Al on the Zn site in CdZnGeSe$_4$ (I$\bar{4}$) (1 out of 5) was studied in r²SCAN, where its lattice constant a equals 5.551 Å, its lattice constant c equals 11.82 Å, its mean distance from the doped site to its 4 nearest neighbours equals 2.418 Å and its change in volume per atom equals 1.129 %.

Within BEEF-vdW, the neutral Cu vacancy (site 3 of 3) in CoNi$_3$Cu$_4$ (Cmm2) (32-atom supercell) is found to have a density of states within about 0.4 eV of the Fermi level of 1.092 states/eV per atom, a spin polarisation near the Fermi level of -56.53 %, a net spin moment of the cell of 11.19 μB and a largest spin moment on one atom of 1.685 μB.

Neutral interstitial N in ScInN$_2$ (C2/c) (32-atom supercell, referenced to the pure elements) was studied in HSE (remark: doubtful: it includes the strain energy of another functional's geometry), where its formation energy equals 3.86 eV.

Within GGA-PBEsol, a (101) film of V2Fe3Al (about 11 Å thick ({310} on the underlying cubic axes), with Co for the outermost Fe) is found to have a net magnetic moment of 0.06 μB per atom.

Within BLYP, the (110) surface of Sr2OsH6 (Fm-3m) (10.7 Å film) (remark: doubtful: it includes the strain energy of another functional's geometry) is found to have a surface energy of 0.61 J/m².

Within PET-MAD-S 1.6 (machine-learned potential), the (100) face of RbLi₂F₃ (rubidium lithium fluoride) (I4/mmm) (5.8 Å film) is found to have a surface energy of 0.52 J/m².

ZrMnRh$_2$ (Fm$\bar{3}$m) was studied in SevenNet-0 (machine-learned potential), where its volume equals 16.2 Å³ per atom.

A (0001) slab of Mg$_6$In$_8$Ga (R$\bar{3}$) (12.2 Å thin film) was studied in OFR2 (remark: doubtful: it includes the strain energy of another functional's geometry), where its surface energy equals 0.44 J/m².

Within r²SCAN+SOC, NaFeH3 (P63/mmc) is found to have a largest orbital moment on one atom, in size of 0.067 μB.

Within GGA-PBEsol, RhPtPd$_4$ (C2/m) is found to have an elastic Debye temperature of 286.8 K.

A (110) film of NbPt$_2$ (thickness: approx. 10 Å) was studied in LDA, where its density of states within about 0.2 eV of the Fermi level equals 0.620 states/eV per atom.

A (100) film of PdZrSb$_2$ (≈8-Å-thick layer with the outermost Sb substituted by As, indices in the ordered crystal's lattice basis) was studied in GGA-PBEsol, where its work function equals 4.46 eV.

Within GAM, a (11$\bar{2}$0) slab of ZnReF$_6$ (R$\bar{3}$) (12.9 Å thin film) is found to have an ionization potential of 6.07 eV.

InAu$_2$SbBi$_2$ (R3m) was studied in HSE, where its calculated band gap equals 0.00 eV.

Within HSE, a (10$\bar{1}$1) slab of Yb$_5$Si$_3$ (P6$_3$/mcm) (7.1 Å thin film) (remark: doubtful: the cells may differ in a second way, such as a distortion that only some of them made, so their differences needn't come from the stated change) is found to have a work function of 3.27 eV.

Neutral antisite Ti on the vanadium sublattice in TiV$_4$Mo$_3$ (P4/mmm) (32-atom supercell, referenced to the pure elements) was studied in HSE (remark: doubtful: it includes the strain energy of another functional's geometry), where its formation energy equals 0.19 eV.

Within r²SCAN, Cu8Se (I4/mmm) is found to have a lattice constant a of 7.868 Å, a lattice constant c of 3.575 Å, a density of 8.813 g/cm³, a mean distance to the nearest neighbour of 2.513 Å and a shortest distance between two atoms of 2.475 Å.

Co substituting for Ni in Ir2NiCu2Al3 (Cmm2) (1 in 4) was studied in r²SCAN+rVV10, where its density of states within about 0.4 eV of the Fermi level equals 0.474 states/eV per atom, its spin polarisation near the Fermi level equals 0.67 %, its net spin moment of the cell equals 1.768 μB and its largest spin moment on one atom equals 1.977 μB.

Ti$_2$V$_2$C$_3$ (C2/m) was studied in PET-OMat-S (machine-learned potential) (remark: without LO-TO splitting), where its highest zone-center phonon frequency equals 701 cm⁻¹.

Within SOGGA, Ti$_3$Si$_2$ (P4/mbm) is found to have a volume of 14.7 Å³ per atom.

A (10$\bar{1}$0) slab of Sc$_3$Rh$_4$Zn (R$\bar{3}$m) (5.1 Å thin film) was studied in GGA-PBEsol, where its surface energy equals 2.05 J/m².

Within HSE, Ge$_2$Si$_7$C (R3m) is found to have a density of states within about 0.2 eV of the Fermi level of 0.019 states/eV per atom.

Within PET-OMat-S (machine-learned potential), Pd on the Ni site in trinickel silicide (Pm$\bar{3}$m) (1 out of 24) is found to have a substitution energy of 0.39 eV.

Neutral interstitial Se in Y$_4$AsSe$_3$ (Cmmm) (32-atom supercell, referenced to the pure elements) was studied in WC (remark: doubtful: it includes the strain energy of another functional's geometry), where its formation energy equals 1.34 eV.

Within vdW-DF2, Mg$_2$Au$_4$AgAl (R$\bar{3}$m) is found to have a density of states within about 0.4 eV of the Fermi level of 0.264 states/eV per atom.

Within SG4, a (1 0 0) slab of Ca$_3$Cu$_2$Al$_7$ (C2/m) (13.5 Å thin film) is found to have a density of states within about 0.2 eV of the Fermi level of 0.468 states/eV per atom.

Within GGA-PBEsol, Bi on the Mg site (next to 2 S and 2 Te) in Mg$_3$Zn$_3$S$_2$Te$_4$ (P1) (1 out of 9) is found to have a calculated widest gap near the Fermi level of 1.048 eV and a calculated gap between filled and empty levels of 0.000 eV.

A (0001) slab of CoCu$_6$ (R$\bar{3}$m) (14.4 Å thin film) was studied in GGA-PBEsol, where its net magnetic moment equals 0.22 μB per atom.

Within GGA-PBEsol, Si on the C site (next to 2 Nb, 2 Ta and 2 Ti) in Ti$_2$TaNbC$_4$ (I4/mmm) (1 out of 16) is found to have a density of states within about 0.4 eV of the Fermi level of 0.312 states/eV per atom.

Within r²SCAN+D3(BJ), a sheet of ZrSn$_2$S$_6$ (P$\bar{3}$1m) (number of layers: 2) is found to have a cleavage energy of 0.30 J/m².

A (1 0 0) slab of K$_2$NaTiOF$_5$ (I4mm) (8.8 Å thin film) was studied in HSE12s, where its calculated smallest direct gap equals 6.288 eV.

Ta substituting for Hf (6-fold site) in Hf3Ge2 (P4/mbm) (8.33% Ta) was studied in r²SCAN, where its density of states within about 0.4 eV of the Fermi level equals 0.550 states/eV per atom.